First-principles data

According to r2SCAN+rVV10, hexagonal Cs3AuPo (space group P63/m, hexagonal) has a formation energy per atom of -0.8 eV per atom. At the DFT-r2SCAN level, monoclinic KScP2O7 (potassium scandium diphosphate) (space group P21/c, monoclinic) shows a formation energy per atom of -2.9 eV per atom. At the DFT-r2SCAN level, tetragonal Ti2Ni2Pd (space group P4/mbm, tetragonal) shows a formation energy per atom of -0.5 eV per atom. According to r2SCAN+rVV10, monoclinic ZrV2Te6 (space group C2/m, monoclinic) has a formation energy per atom of -0.6 eV per atom. According to DFT-r2SCAN, tetragonal Ti2Fe (space group I4/mmm, tetragonal) has a formation energy per atom of -0.1 eV per atom. At the DFT-r2SCAN level, monoclinic Hg2PuO5 (space group C2/c, monoclinic) shows a formation energy per atom of -1.5 eV per atom. According to DFT-r2SCAN, Ti2CoIr (space group P4/mmm) has a formation energy per atom of -0.7 eV per atom. At the DFT-r2SCAN level, cubic Nb6CoAl (space group Pm-3, cubic) shows a formation energy per atom of -0.1 eV per atom. According to DFT-r2SCAN, orthorhombic La4SnCBi (space group Cmcm, orthorhombic) has a formation energy per atom of -0.8 eV per atom. According to DFT-r2SCAN, tetragonal Ca2Ir4ZnGe3 (space group P-4m2, tetragonal) has a formation energy per atom of -0.7 eV per atom. According to r2SCAN+rVV10, triclinic C16H20O2 (space group P-1, triclinic) has a formation energy per atom of -0.2 eV per atom. According to DFT-r2SCAN, orthorhombic Eu3GaO6 (space group Cmc21, orthorhombic) has a formation energy per atom of -2.9 eV per atom. At the DFT-r2SCAN level, rhombohedral Rh3Zn3Sb (space group R-3m, rhombohedral) shows a formation energy per atom of -0.4 eV per atom. According to DFT-r2SCAN, trigonal K3Mg2HgF9 (space group P-3m1, trigonal) has a formation energy per atom of -3.1 eV per atom. At the DFT-r2SCAN level, SrCu2SiP (space group I4mm) shows a formation energy per atom of -0.6 eV per atom. According to r2SCAN+rVV10, tetragonal Na3CuBr4 (space group I-42m, tetragonal) has a formation energy per atom of -1.3 eV per atom.